Calculated properties

formula  symmetry  system  functional  remark  result
CuSbTe  Pnma  -  MACE-MPA-0 (machine-learned potential)  -  energy of formation -0.07 eV/atom
HgP2  P6_3/mmc  (11-20) surface plane, 4.9 Å thick film  HSE  -  calculated band gap 1.33 eV
AsSe2  -  atomically thin sheet  r²SCAN+D3(BJ)-ATM  -  electron affinity 4.09 eV
CaCuSb  P6_3/mmc  -  HSE  doubtful  calculated smallest direct gap 1.236 eV
WCr  P4/nmm  (001) surface, 6.0 Å film  r²SCAN+rVV10  -  work function 4.51 eV
Sn4GeTe5  I4  -  WC  -  calculated widest gap near the Fermi level 0.528 eV; calculated gap between filled and empty levels 0.528 eV
SrAu2ZnSn  I-4m2  Al_Zn center, 1 of 5 replaced  r²SCAN  -  substitution energy -0.27 eV
La3In2  -  (010) film, about 7 Å thick  v2-sregTM  -  density of states within about 0.2 eV of the Fermi level 1.202 states/eV per atom